Simulation summary

Within r2SCAN+U, trigonal Ac₃ZnFe₂O₉ in P-3m1 is found to have a formation enthalpy of -2.75 eV atom⁻¹.

Within HSE06 hybrid DFT, Li2CePuCl8 in P2/m is found to have a calculated Eg of 3.63 eV.

NaCa4(BO3)3 in Ama2 was studied in r2SCAN meta-GGA, where its hole effective mass along the a axis equals 3.5 m_e, its hole effective mass along c equals 24 m_e and its mh* (∥ b) equals 46 m_e.

AcPdIrO6 in P-31c was studied in r2SCAN meta-GGA, where its effective mass of electrons equals 12.00 m_e.

Within r2SCAN meta-GGA, monoclinic Y₂Nb₃Si₄ in P2₁/c is found to have an ε′(633 nm) of 4.7 and an ε2 at 633 nm of 18.

Within r2SCAN+U, orthorhombic NiSO₄ in Cmcm is found to have a main component Vzz of the EFG tensor at Ni of -3.75 ×10²¹ V/m², an electric field gradient asymmetry η at the nickel nucleus of 0.10, a magnitude of CQ(Ni) of 14.7 MHz, a highest pure quadrupole resonance frequency of nickel of 7.35 MHz, a main component Vzz of the EFG tensor at S of 1.07 ×10²¹ V/m² and an electric field gradient asymmetry η at the sulfur nucleus of 0.84.

MgCuAg2 in Fm-3m was studied in r2SCAN meta-GGA, where its avg. Bader vol. (Mg) equals 5.7 Å^3, its avg. Bader vol. (Cu) equals 14.7 Å^3 and its avg. Bader vol. (Ag) equals 21.6 Å^3.

Within r2SCAN meta-GGA, LaMg2InGe in I4mm is found to have an unscreened free-carrier plasma energy ħω_p of 3.57 eV, a minimum principal-axis bare plasma energy ħω_p,min of 3.32 eV, a ħω of the lowest plasmon of 12.51 eV, a solar absorptance of an opaque sample of 44 %, a visible transmittance T_vis at a film thickness of 10 nm of 25 % and a width of the hyperbolic region of 0.00 eV.